Calculations on a substrate-free ZrO₂ film 6 cation layers thick, cut parallel to the (101) plane of the tetragonal P42/nmc crystal (indexed on a 3.6 × 3.6 × 5.2 Å cell, bare, doped with 1 Si for Zr per 45 Å² cell, dopants in the middle layers) with one-shot HSE06 on r2SCAN+rVV10 orbitals and geometries (remark: not checked against measurements) yield a solution energy (taking up α-cristobalite and giving off monoclinic ZrO2) of 1.106 eV per Si. With PBEsol on r2SCAN+rVV10 geometries, we obtain for an M-phase (P21/c) HfO₂ (001) film with 6 layers of metal ions and vacuum on both sides (2×1 cell, bare, doped with 1 Si for Hf per 53 Å² cell, dopants in the second cation layer) (remark: not checked against measurements) a solution energy (taking up α-cristobalite and giving off monoclinic HfO2) of 1.060 eV per Si and a change on doping in the vacuum-level step (face near the dopants minus far face) of -0.20 eV.